First-principles data

PBE0@PBE run on Tl2InBiF6 (Fm-3m) finished: calculated minimum vertical band gap = 2.576 eV